- Cr + As system (two neutral atoms in free space), lowest electronic state found, the interaction energy over the bare nuclei's repulsion: scalar-relativistic r2SCAN (remark: not checked against measurements) screening function (0.25 Å apart) 0.185, screening function (0.3 Å apart) 0.144, screening function (0.35 Å apart) 0.116, screening function (0.4 Å apart) 0.0915, screening function (0.45 Å apart) 0.0713, screening function (0.5 Å apart) 0.0565
- H + Se system (two neutral atoms in free space), lowest electronic state found, the interaction energy over the bare nuclei's repulsion: scalar-relativistic r2SCAN (remark: not checked against measurements) screening function (0.05 Å apart) 0.676, screening function (0.07 Å apart) 0.593, screening function (0.1 Å apart) 0.498, screening function (0.125 Å apart) 0.435, screening function (0.15 Å apart) 0.380, screening function (0.2 Å apart) 0.291
- He + La system (two neutral atoms in free space), lowest electronic state found, the interaction energy over the bare nuclei's repulsion: scalar-relativistic r2SCAN (remark: not checked against measurements; r2SCAN's free La atom has a configuration that isn't the lowest in CCSD(T)) screening function (1.2 Å apart) 0.0102, screening function (1.3 Å apart) 0.00771, screening function (1.4 Å apart) 0.00577, screening function (1.5 Å apart) 0.00426, screening function (1.6 Å apart) 0.00310, screening function (1.8 Å apart) 0.00159
- Zn + Tc system (two neutral atoms in free space), lowest electronic state found, the interaction energy over the bare nuclei's repulsion: scalar-relativistic r2SCAN (remark: not checked against measurements; r2SCAN's free Tc atom has a configuration that isn't the lowest in CCSD(T)) screening function (1 Å apart) 0.00716, screening function (1.1 Å apart) 0.00503, screening function (1.2 Å apart) 0.00353, screening function (1.3 Å apart) 0.00248, screening function (1.4 Å apart) 0.00175, screening function (1.5 Å apart) 0.00120
- K + Pb system (two neutral atoms in free space), lowest electronic state found, the interaction energy over the bare nuclei's repulsion: scalar-relativistic r2SCAN (remark: not checked against measurements; lacks spin-orbit coupling, which matters here) screening function (1.6 Å apart) 0.00150, screening function (1.8 Å apart) 0.000836, screening function (2 Å apart) 0.000459, screening function (2.2 Å apart) 0.000226, screening function (2.4 Å apart) 5.34e-05, screening function (2.6 Å apart) -6.06e-05
- Ni + Cd system (two neutral atoms in free space), lowest electronic state found, the interaction energy over the bare nuclei's repulsion: scalar-relativistic r2SCAN (remark: not checked against measurements) screening function (0.7 Å apart) 0.0220, screening function (0.8 Å apart) 0.0152, screening function (0.9 Å apart) 0.0107, screening function (1 Å apart) 0.00761, screening function (1.1 Å apart) 0.00537, screening function (1.2 Å apart) 0.00374
- an isolated pair of neutral S and Ti atoms, lowest electronic state found, the interaction energy over the bare nuclei's repulsion: scalar-relativistic r2SCAN (remark: not checked against measurements) screening function (0.45 Å apart) 0.0924, screening function (0.5 Å apart) 0.0770, screening function (0.6 Å apart) 0.0553, screening function (0.7 Å apart) 0.0412
- V + Y system (two neutral atoms in free space), lowest electronic state found, the interaction energy over the bare nuclei's repulsion: scalar-relativistic r2SCAN (remark: not checked against measurements; r2SCAN's free V atom has a configuration that isn't the lowest in CCSD(T)) screening function (1.5 Å apart) 0.00108, screening function (1.6 Å apart) 0.000605, screening function (1.8 Å apart) 0.000109, screening function (2 Å apart) -0.000108, screening function (2.2 Å apart) -0.000206